DFT (r2SCAN) run on Y8Rh5C12 (C2/m) finished: mean Bader basin volume (Y) = 14.0 Å³, mean Bader basin volume (Rh) = 20.9 Å³, mean Bader basin volume (C) = 12.4 Å³